C6H11NO (C2/c) was studied in r2SCAN+rVV10, where its 11 component of the elastic stiffness tensor in Voigt notation equals 15.4 GPa, its 12 component of the elastic stiffness tensor in Voigt notation equals 8.3 GPa, its 13 component of the elastic stiffness tensor in Voigt notation equals 8.6 GPa, its 22 component of the elastic stiffness tensor in Voigt notation equals 14.6 GPa, its 23 component of the elastic stiffness tensor in Voigt notation equals 11.1 GPa and its 33 component of the elastic stiffness tensor in Voigt notation equals 19.2 GPa.

CaPd3Si2 (Imma) was studied in DFT (r2SCAN), where its DOS(EF) equals 0.35 per eV per atom.

C15H13N3O2 (P-1) was studied in r2SCAN+rVV10, where its bulk modulus B0 equals 12 GPa.

Within DFT (r2SCAN), ScNiPdSn (F-43m) is found to have a DOS(EF) of 0.49 per eV per atom.